{"compound": "Ti6GeSi2", "space_group": "P31m", "method": "hybrid DFT (HSE06)", "density of states within about 0.4 eV of the Fermi level [states/eV per atom]": 0.445}
{"compound": "A15 V3Sn", "space_group": "Pm-3n", "method": "vdW-DF2", "density of states within about 0.4 eV of the Fermi level [states/eV per atom]": 1.408}
{"compound": "FeIr2", "space_group": "P21/m", "system": "neutral O interstitial, 24-atom cell", "method": "vdW-DF2", "density of states within about 0.4 eV of the Fermi level [states/eV per atom]": 1.015, "spin polarisation near the Fermi level [%]": -1.27, "net spin moment of the cell [μB]": 1.612, "largest spin moment on one atom [μB]": 2.497}
{"compound": "TaNb2N3", "space_group": "P2_1/m", "system": "H_N (next to 2 Nb and 4 Ta), on 1 of 12 sublattice sites", "method": "WC", "density of states within about 0.4 eV of the Fermi level [states/eV per atom]": 0.341}
{"compound": "ZrTaIr2", "space_group": "P4/mmm", "system": "Ir_Zr^{0}, 32-atom supercell", "method": "DFT (r2SCAN)", "density of states within about 0.4 eV of the Fermi level [states/eV per atom]": 0.712}
{"compound": "IrNiSi4", "space_group": "R-3m", "method": "DFT-PBEsol", "density of states within about 0.4 eV of the Fermi level [states/eV per atom]": 0.252}
{"compound": "HfSnPt2Se8", "space_group": "C2/m", "system": "V_Se^{0} (site 1 of 4), 24-atom supercell", "method": "OFR2", "density of states within about 0.4 eV of the Fermi level [states/eV per atom]": 0.268}
{"compound": "CeSb", "space_group": "Fm-3m", "system": "Bi substituting for Sb, 1 in 16", "method": "DFT (r2SCAN)", "density of states within about 0.4 eV of the Fermi level [states/eV per atom]": 0.835, "spin polarisation near the Fermi level [%]": 83.80, "net spin moment of the cell [μB]": 15.32, "largest spin moment on one atom [μB]": 0.920}
{"compound": "La4InTe3", "space_group": "I4/mmm", "system": "Pb_In, on 1 of 4 sublattice sites", "method": "HISS", "density of states within about 0.4 eV of the Fermi level [states/eV per atom]": 0.326}
{"compound": "tetragonal SFRO", "method": "DFT (r2SCAN)", "remark": "doubtful", "density of states within about 0.4 eV of the Fermi level [states/eV per atom]": 0.224, "spin polarisation near the Fermi level [%]": -99.62, "largest spin moment on one atom [μB]": 3.850}
{"compound": "LaPtAs", "space_group": "P6_3/mmc", "system": "Ge_As, on 1 of 12 sublattice sites", "method": "r2SCAN+rVV10", "density of states within about 0.4 eV of the Fermi level [states/eV per atom]": 0.249}
{"compound": "Ca3Mg3Pd5AuGa6", "space_group": "P31m", "system": "dopants on mutually distant sites", "method": "DFT-PBEsol", "density of states within about 0.4 eV of the Fermi level [states/eV per atom]": 0.394, "interaction energy of the pair (negative for attraction) [eV]": -0.011}
{"compound": "CaNi2Al2", "space_group": "Fmmm", "method": "DFT (LDA)", "density of states within about 0.4 eV of the Fermi level [states/eV per atom]": 0.566}
{"compound": "LaNi6Ge4", "space_group": "P-6m2", "system": "Zn_Ge (9-fold site), on 1 of 12 sublattice sites", "method": "SOGGA", "density of states within about 0.4 eV of the Fermi level [states/eV per atom]": 0.583}
{"compound": "Li3Au8", "space_group": "C2/m", "method": "OFR2", "density of states within about 0.4 eV of the Fermi level [states/eV per atom]": 0.257}
{"compound": "TaRu5", "space_group": "C2/c", "method": "DFT (r2SCAN)", "density of states within about 0.4 eV of the Fermi level [states/eV per atom]": 0.952}